formula	symmetry	measured	theory	remark	magnetic moment per atom [μB per atom]
La6Al3S14	P3	-	r²SCAN	-	0.0
cesium fluorosulfite (CsSO2F)	P21/m	-	r2SCAN+rVV10	-	0.0
Er2CuAl3	R-3m	-	r²SCAN	4f moments left out	0.0
Sc5O2	C2/m	-	GGA-PBEsol	-	0.0
manganese aluminum boride MAB phase	-	-	rev-vdW-DF2	-	0.0
YGa3	Pm-3m	-	r²SCAN	-	0.0
Mg2VN3	Cmc21	-	r²SCAN	-	0.0
rock-salt zinc oxide	-	ZnO (P63mc): saturation moment per atom 0.0045 μB (298 K, defect-induced, 480 nm sputtered oxygen-tuned film; thicker films diamagnetic, SQUID magnetometry)	r2SCAN+rVV10	-	0.0
double perovskite Ba2NiMoO6	Fm-3m	-	r2SCAN+U	-	0.0
Hf3Ta2Ge3	P63/mcm	-	r2SCAN+rVV10	-	0.0
Sc4Ga2O	I4/mmm	-	r²SCAN	-	0.0
HfZr2N	Cmc21	-	r²SCAN	-	0.0